transition-state theory on r2SCAN+rVV10 (no better than guessing on published processes) predicts that the initial uptake of methoxo(methyl)bis(methylcyclopentadienyl)hafnium after the inhibitor bis(dimethylamino)dimethylsilane (100 Pa; a full layer wherever it stays) on bare copper(111) versus amorphous HfO<sub>2</sub>, OH coverage 6.7 nm⁻² (precursor partial pressure 10 Pa) (remark: this method missed its lab check on sticking probabilities; first steps on ideal surfaces, not a film's selectivity; one patch of a glass that a learned potential made; the limits are for a further step that takes 1 s or no time; this approach missed its lab check on selectivity; uptake on Cu(111) may be too high; uptake on HfO2 is rough) has a lower bound on the uptake rate on Cu(111) relative to that on HfO<sub>2</sub> at 150 °C, as log10 of 18.2, a lower bound on the uptake rate on Cu(111) relative to that on HfO<sub>2</sub> at 250 °C, as log10 of 14.5, a lower bound on the uptake rate on Cu(111) relative to that on HfO<sub>2</sub> at 350 °C, as log10 of 12.3, a maximum log10 ratio of uptake rates, Cu(111) over HfO<sub>2</sub>, at 150 °C (upper bound) of 26.1, a maximum log10 ratio of uptake rates, Cu(111) over HfO<sub>2</sub>, at 250 °C (upper bound) of 22.0 and a maximum log10 ratio of uptake rates, Cu(111) over HfO<sub>2</sub>, at 350 °C (upper bound) of 18.7.